crystal; space group; system; functional; remark; result
ZrSSe; P3m1; N substituting for Se (site 5 of 5), 1 in 15; r²SCAN; doubtful: it includes the strain energy of another functional's geometry; substitution energy 1.12 eV
tetragonal ScTiCu4Al2; P4/mmm, No. 123; mercury substituting for aluminum (14-fold site), 1 in 8; rMS-RPBEl; doubtful: it includes the strain energy of another functional's geometry; substitution energy 0.62 eV
orthorhombic EuAg2Si2; Fmmm, No. 69; -; GGA-PBEsol; -; net moment 1.35 μB per atom
trigonal MgCd3Se2Te2; P3m1, No. 156; arsenic substituting for selenium (site 1 of 4), 1 in 12; GGA-PBEsol; -; substitution energy 1.83 eV
B3 AlSb; -; bromine substituting for antimony, 1 in 16; GGA-PBEsol; doubtful; substitution energy 1.44 eV
(1 1 0)-oriented monoclinic Hf3Zr2N4 surface; C2/m, No. 12; 9.0 Å film; r²SCAN; -; density of states within about 0.2 eV of the Fermi level 0.492 states/eV per atom
(0 0 1)-oriented cubic CrSbSe surface; P2_13, No. 198; 12.6 Å film; MGGAC; -; net moment 1.00 μB per atom
monoclinic Cd5Hg3Se4Te4; Pm, No. 6; chlorine substituting for tellurium (site 1 of 4), 1 in 8; r2SCAN+rVV10; doubtful; substitution energy -0.16 eV